Cu5 S7 Si2 (C2, No. 5), neutral S$_\text{i}$, 28 atoms per supercell by LDA => mean density of states in a window of roughly ±0.4 eV centred on E$_F$ 0.368 states/eV per atom
La4 Pd3 Rh1 (Cm, No. 8) by LAK => mean density of states in a window of roughly ±0.4 eV centred on E$_F$ 0.662 states/eV per atom